Formula; Space group; Case; Functional; Remark; Result
reduced-density amorphous InGaZnO4 (ρ = 5.24 g cm⁻³); -; "In atom (bonded to 4 O; to 5 O without the defect; 2.50 Å from the defect) at an O vacancy (charge 0; the missing O was bonded to 2 In and 1 Zn; nearest metals In at 1.8 Å, Zn at 2.1 Å, In at 2.5 Å, Ga at 3.1 Å and Ga at 3.6 Å)"; r2SCAN; "such values missed their lab check, which had only other elements; a learned potential made the glass"; "¹¹⁵In quadrupolar coupling constant C_Q -269 MHz; asymmetry ηQ of the quadrupole coupling tensor 0.41"
clean Mo(110) surface; -; "dicarbonyl(methylcyclopentadienyl)(nitrosyl)molybdenum adsorbed on a full inhibitor layer of acetylacetone (enol) (bound by Hacac → C5H7O2* + ½ H2; 3.3 per nm²), less one molecule per cell,, cell footprint 1.54 nm²"; r2SCAN+rVV10; -; "shortest oxygen–molybdenum distance, from the molecule to the surface 2.25 Å; vertical distance of the precursor's Mo above the undisturbed layer's highest heavy atom 1.6 Å; net molecular charge in the adsorbed state (Bader partitioning) -0.38 e"
P42/nmc tetragonal Hf0.5Zr0.5O2 containing 12.5% lanthanum and 12.5% niobium on the metal sites; -; zero external stress, random alloy modelled by one Hf12Zr12La4Nb4O64 SQS; r2SCAN+rVV10; this method missed its lab check; total energy difference with respect to the polar Pca2_1 polymorph -39.3 meV per formula unit
otherwise clean Ge(001)-2×1; -; "reaction PH2* → PH* + H* (decomposition of an adsorbed fragment; the group's H moves to a surface Ge atom that is three or more bonds from its site, and its P atom bonds to a surface Sn atom that is bonded to its site) at the two atoms of one dimer (Ge-PH2 and Sn-H), 2.56 nm² cell"; r2SCAN+rVV10; -; "TS distance between the H and Ge atoms that become bonded 1.86 Å; TS distance between the P and Sn atoms that become bonded 2.93 Å; TS bond length of the P–H bond that is cleaved 1.88 Å; lower bound on the size of the imaginary frequency along the reaction coordinate at the TS 1021 cm^-1"
gaseous SiEt2Cl; -; name: chlorodiethylsilicon; binary-encounter-Bethe (BEB) theory on Hartree-Fock orbitals with an ωB97M-V threshold; not checked against measurements; "total electron impact ionisation cross-section at 50 eV 16.5 Å²; total electron impact ionisation cross-section at 70 eV 17.3 Å²; total electron impact ionisation cross-section at 100 eV 16.6 Å²; total electron impact ionisation cross-section at 200 eV 12.9 Å²; total electron impact ionisation cross-section at 500 eV 7.42 Å²; total electron impact ionisation cross-section at 1000 eV 4.46 Å²"
amorphous Si3N4 with 4.3 NH2 and 4.3 NH per 100 Å² of surface; -; "reaction N-H* + MoO2Cl2 → N-MoO2Cl* + HCl at a full inhibitor layer of methanesulfonic acid (bound by MeSO3H + NH2* → CH3SO3* + NH3; 3.4 per nm²), A = 1.16 nm², P = 10 Pa"; transition-state theory on HSE06-D3(BJ)//r2SCAN+rVV10; "not checked against measurements; its edge-sharing tetrahedra may be unusually reactive; one patch of a glass that a learned potential made; the slab has a lower form; with estimated vibrations"; "log10 of the net turnover frequency in s⁻¹ at 250 °C, neglecting competing reactions -8.4; log10 of the net turnover frequency in s⁻¹ at 400 °C, neglecting competing reactions -6.7; log10 of the net turnover frequency in s⁻¹ at 550 °C, neglecting competing reactions -5.6"
IrSi; Pnma; site-exchange disorder, degree of long-range order η = 0.76, 1 for perfect order, 0 for a random alloy, no lattice vibrations, isotropic average; LDA + Kubo-Greenwood on PBEsol geometries; "not checked against measurements; the true value may be far higher, owing to localization; part may come from the host's own distortion; the lattice partly rebuilt itself on relaxing; a cell changed shape, which a film might not allow"; residual resistivity ρ0 323 μΩ-cm
alpha-cristobalite SiO2 (101) surface carrying 4.9 × 10¹⁴ single silanols/cm²; -; band of the scissor of SiH2 bonded to I and O (one mode per cell) at the reacting site before the step O-SiH2I* + H2O → O-SiH2(OH)* + HI (earlier: SiH2I2 binds at O-H and loses I as HI), cell covering 1.6 square nanometres; r2SCAN+rVV10; such values missed their lab check in r2SCAN+rVV10; harmonic frequency 969 cm^-1
ruthenium-electrode MIM stack, Ru(0001)/a-Al2O3/Ru(0001); -; interface #2; PBEsol; "one small model of the interface; the same calculation in HSE06 failed its lab check on electron barriers"; barrier for holes between the metal Fermi level and the oxide valence band edge 2.41 eV
CCHCHC* dissociation into CHCHC* and C* on Ru(0001); -; -; harmonic transition-state theory on r2SCAN+rVV10//rev-vdW-DF2; the same calculation in rev-vdW-DF2 missed its lab check on barriers; "log10(kf/s⁻¹) at 200 °C -0.4; log10(kf/s⁻¹) at 300 °C 2.0; log10(kf/s⁻¹) at 400 °C 3.6; 300 °C reverse rate constant per site at unit coverages, log10(k/s⁻¹) 2.7"
wurtzite Al0.83Sc0.17N with In on 16.7% of the cation sites; -; stress-free, one quasi-random Al32Sc8In8N48 cell, lowest unconstrained path found for polarization reversal in 48 formula units; r2SCAN+rVV10; not checked against measurements; polarisation switching barrier 83.7 meV per formula unit
4H-SiC; P63mc; B_{C}-N_{C} complex, 4H polytype, charge +1, spin 1/2, on the hexagonal site of C and the quasi-cubic site of C, about C1 symmetry, nucleus: C with 4 Si at 1.88 to 1.93 Å, 3.06 Å from the atom with the most spin; r2SCAN on HSE06 geometries; -; site spin magnetisation (Voronoi-cell integration) 0.092 electrons
TaSi2; P6222; Pt substituting for Ta at the (0001) stacking fault, 1/6[2-1-10] translation across the fault plane; r2SCAN; -; "platinum Bader net charge at the nearest site to the fault plane -1.04 e; nearest-neighbour distance of Pt at the site closest to the fault plane 2.562 Å; Bader charge of Pt far from the fault -1.04 e; dNN(Pt) far from the fault 2.612 Å; relaxation volume at a bulk-like site far from the fault plane -1.3 Å3"
the gas-phase dissociation Te(SiMe3)F⁺ → TeF + SiMe3⁺; -; -; ωB97M-V//ωB97X-D3(BJ); not checked against measurements; energy change on dissociation at 0 K 0.96 eV
organosilicate glass (SiCOH) with CH2 as a quarter of its bridges (modelled as Si32C16O48H32); -; one H2 molecule, at one cell's lowest site, centred 2.55 Å from the nearest atom of the undisturbed glass, closest contact H to H 2.56 Å; r2SCAN on r2SCAN+rVV10 geometries; "not checked against measurements; the glass is a bond-switching model"; solution energy E_sol (gas-phase reference, negative = bound) -0.03 eV
Mn-doped Σ9 (221)[1-10] symmetric tilt grain boundary in fcc Ir; -; solute in place of Ir, solute density per area 2.25 nm⁻²; r2SCAN; -; "smallest distance between an manganese atom and any iridium atom 2.65 Å; Bader charge on the manganese solute 1.05 e; normal expansion relative to the clean grain boundary -0.02 Å; moment on the Mn solute atom 3.53 μB"
1T-TiTe2; P-3m1; after r2SCAN structural relaxation; r2SCAN + SOC + Boltzmann transport with a constant relaxation time; "the same calculation in r2SCAN missed its lab check on Hall coefficients for a constant mean free path; without dispersion, so weakly bound layers or chains may lie too far apart; the lattice has imaginary phonons at 295 K in one or more functionals; the mean Hall coefficient's sign depends on the scattering that is assumed; so anisotropic that a polycrystal's value can lie far from the mean"; "initial slope dρ_H/dB of the ordinary Hall resistivity for B ∥ a at 295 K (negative if electron-like) -14.5 ×10⁻¹⁰ m³/C; ordinary Hall resistivity per unit field ρH/B at 295 K for weak B along c (negative for electron-like conduction) 15.9 ×10⁻¹⁰ m³/C; direction-averaged ordinary low-field Hall coefficient RH at 295 K (negative for electrons) -4.41 ×10⁻¹⁰ m³/C"
Ge-doped rutile TiO2 (1 Ge replacing Ti in 8 formula units); -; epitaxial (001) film, +2% misfit strain, P-1 phase, ideal rutile frame with a ≤ b; PBEsol on r2SCAN+rVV10 geometries; not checked against measurements; "mean Born effective charge Z*aa of O -2.79 e; mean O BEC along b -2.80 e; mean Born effective charge Z*cc of O -3.56 e"
Al3Zr; Pm-3m; point defect V_{Al}; PBEsol; the same calculation in r2SCAN missed its lab check on diffusion in compounds; "migration energy barrier 0.94 eV; activation energy for diffusion (formation + migration), stoichiometric crystal at 300 °C 1.64 eV"
decomposition of surface-bound SiHCH3 to surface-bound CH3 and SiH on silicon-terminated tetragonal MoSi2(112); -; -; harmonic transition-state theory on optB88-vdW//rev-vdW-DF2; the same calculation in rev-vdW-DF2 missed its lab check on barriers; "log10(kf/s⁻¹) at 200 °C 0.4; log10(kf/s⁻¹) at 300 °C 2.5; log10(kf/s⁻¹) at 400 °C 4.0"
amorphous InZnO_x (In/Zn = 1/3); -; "O atom (bonded to 2 In and 2 Zn; 3.80 Å from the defect) at interstitial H (charge -1; as a hydroxyl; nearest metals Zn at 2.3 Å, Zn at 2.5 Å, Zn at 2.6 Å, In at 2.7 Å and Zn at 3.0 Å)"; r2SCAN; "not checked against measurements; a learned potential made the glass; it may ionize in a larger cell; metals trap two of the electrons, and in HSE06 such forms are almost never as stable as charge +1; without the cell's charged background, about 0.2 eV higher per unit of positive charge; with the core hole its sign may differ"; "initial-state oxygen 1s core-electron binding energy minus its mean value in the film without defects 0.02 eV; O 1s BE shift (initial state only, same atom, defective minus pristine) -0.04 eV"
Sc(CH3NCH2)_ads → Sc_ads + CH3NCH2_ads step on the Al/Sc-terminated Al3Sc(111) surface; -; -; r2SCAN+rVV10//rev-vdW-DF2; this method puts whole depositions too far uphill; ΔEr (each adsorbed species calculated separately) 0.44 eV
P42/nmc-phase Hf0.5Zr0.5O2 (tetragonal); -; -1% biaxial strain relative to the polar phase's (111) plane, lowest-energy orientation for this phase, one Hf16Zr16O64 SQS cell; PBEsol; the same calculation in r2SCAN+rVV10 missed its lab check; relative energy (polar Pca2_1 film = 0) 46.7 meV per formula unit
corundum (Al2O3); -; Bi on Al's site, charge -2, atom: O with 3 Al at 1.81 to 1.91 Å, 1 Bi at 2.15 Å and 1 O at 2.28 Å, 2.2 Å from the defect; r2SCAN; -; "QTAIM atomic charge of O in the ground state -1.58 e; shift in the QTAIM atomic charge of O from its value in the defect-free crystal 0.09 e"